- IGZO (P2/m, no. 10), antisite Zn on the Ga sublattice neighboring a Sn substitutional on In, Ga and Zn ordered in rows, charge +1, spin 1/2, on the In site with 6 O at a mean 2.19 Å, about Cs symmetry, nucleus: O with 1 Ga at 1.94 Å and 2 Zn at 2.06 to 2.07 Å, with the most spin: PBEsol on HSE06 geometries (remark: not a gapped ground state in this method) isotropic hyperfine interaction with the oxygen-17 nucleus -18.1 MHz, A_dip(¹⁷O) (A∥ = A_iso + 2A_dip) -56.3 MHz, CQ(¹⁷O) -3.58 MHz, Voronoi spin population of the atom 0.393 electrons
- monoclinic HfO2 (P21/c), interstitial Mo, charge +1, spin 1/2, about C1 symmetry, nucleus: O with 4 Hf at 2.14 to 2.36 Å, 2.82 Å from the atom with the most spin: PBEsol on HSE06 geometries isotropic hyperfine interaction with the oxygen-17 nucleus -24.2 MHz, A_dip(¹⁷O) (A∥ = A_iso + 2A_dip) -6.47 MHz, CQ(¹⁷O) 0.62 MHz, Voronoi spin population of the atom 0.055 electrons
- corundum (alumina), vacancy on the Al sublattice neighboring a C substitutional on Al, charge +1, spin 3/2, about C1 symmetry, nucleus: O with 4 Al at 1.86 to 2.04 Å, 6.26 Å from the atom with the most spin: PBEsol on HSE06 geometries (remark: a state with opposed spins is lower; the ground state is unsure) isotropic hyperfine interaction with the oxygen-17 nucleus -5.66 MHz, A_dip(¹⁷O) (A∥ = A_iso + 2A_dip) -7.55 MHz, CQ(¹⁷O) 3.00 MHz, Voronoi spin population of the atom 0.138 electrons
- low quartz (silica), Cu in an interstitial position neighboring a N substitutional on O, charge +1, spin 1/2, about C1 symmetry, nucleus: O with 2 Si at 1.61 to 1.63 Å, 2.82 Å from the atom with the most spin: DD-PBE0 on HSE06 geometries isotropic hyperfine interaction with the oxygen-17 nucleus -2.67 MHz, A_dip(¹⁷O) (A∥ = A_iso + 2A_dip) -1.42 MHz, CQ(¹⁷O) -5.51 MHz, Voronoi spin population of the atom 0.006 electrons
- monoclinic ZrO2 (P21/c), interstitial O next to interstitial O, charge +1, spin 1/2, about C1 symmetry, nucleus: O with 3 Zr at 2.06 to 2.14 Å and 1 O at 2.28 Å, 2.28 Å from the atom with the most spin: r²SCAN on HSE06 geometries (remark: in a test radical the isotropic part was over 25% off the all-electron value) isotropic hyperfine interaction with the oxygen-17 nucleus -27.6 MHz, A_dip(¹⁷O) (A∥ = A_iso + 2A_dip) -20.0 MHz
- tetragonal SrTiO3 (I4/mcm), Mg on Ti's site, charge -1, spin 1/2, about C1 symmetry, nucleus: O with 1 Ti at 1.82 Å, 1 Mg at 2.03 Å and 3 Sr at 2.61 to 2.83 Å, 2.94 Å from the atom with the most spin: hybrid DFT (HSE06) (remark: this charge is never the stable one; some of the distortion may be the host's own) isotropic hyperfine interaction with the oxygen-17 nucleus -4.61 MHz, A_dip(¹⁷O) (A∥ = A_iso + 2A_dip) -4.31 MHz, CQ(¹⁷O) -0.70 MHz, nuclear quadrupole coupling asymmetry η 0.24, Voronoi spin population of the atom 0.024 electrons, PAW-sphere s spin population of the atom 0.001 electrons
- rutile GeO2 (P42/mnm), vacancy of O, charge +1, spin 1/2, about C2v symmetry, nucleus: O with 3 Ge at 1.88 to 1.90 Å, 1.9 Å from the atom with the most spin, mean of 4 alike: hybrid DFT (HSE06) (remark: this charge is never the stable one) isotropic hyperfine interaction with the oxygen-17 nucleus -44.6 MHz, A_dip(¹⁷O) (A∥ = A_iso + 2A_dip) -4.96 MHz, CQ(¹⁷O) 8.04 MHz, nuclear quadrupole coupling asymmetry η 0.24, Voronoi spin population of the atom 0.038 electrons, PAW-sphere s spin population of the atom 0.005 electrons
- wurtzite zinc oxide, vacancy on the Zn sublattice, charge -1, spin 1/2, about Cs symmetry, nucleus: O with 4 Zn at 1.96 to 1.99 Å, 3.01 Å from the atom with the most spin, mean of 2 alike: PBEsol on HSE06 geometries isotropic hyperfine interaction with the oxygen-17 nucleus -0.86 MHz, A_dip(¹⁷O) (A∥ = A_iso + 2A_dip) -6.19 MHz, CQ(¹⁷O) -0.52 MHz, Voronoi spin population of the atom 0.036 electrons
- anatase titanium dioxide (I41/amd, no. 141), Fe substitutional on Ti, charge 0, spin 2, about D2d symmetry, nucleus: O with 3 Ti at 1.88 to 2.01 Å, 4.27 Å from the atom with the most spin, mean of 4 alike: PBEsol on HSE06 geometries isotropic hyperfine interaction with the oxygen-17 nucleus -0.02 MHz, A_dip(¹⁷O) (A∥ = A_iso + 2A_dip) -0.27 MHz, CQ(¹⁷O) -0.89 MHz, Voronoi spin population of the atom 0.005 electrons
- zircon-type hafnium silicate, N substitutional on O, charge +2, spin 1/2, about C1 symmetry, nucleus: O with 1 Si at 1.60 Å and 2 Hf at 2.14 to 2.33 Å, 2.48 Å from the atom with the most spin: r²SCAN on HSE06 geometries (remark: a lower, rearranged state exists; in a test radical the isotropic part was over 25% off the all-electron value) isotropic hyperfine interaction with the oxygen-17 nucleus -10.6 MHz, A_dip(¹⁷O) (A∥ = A_iso + 2A_dip) -10.4 MHz